First-principles data

Formula & System & Method & Remark & Contribution of the assigned motion to the band [%] \\
\hline
OH-terminated α-cristobalite SiO2(101) with 4.9 single Si-OH groups per nm² & band of the bend of OH bonded to Si (mixed with the Si-O stretch of OH bonded to Si; one mode per cell) at the reacting site after the step O-MoCl4* + N2H4 → O-MoCl3(NHNH2)* + HCl (earlier: MoCl5 binds at O-H and loses Cl as HCl), 1.6 nm² surface cell & r²SCAN+rVV10 & the product may have lower forms & 67 \\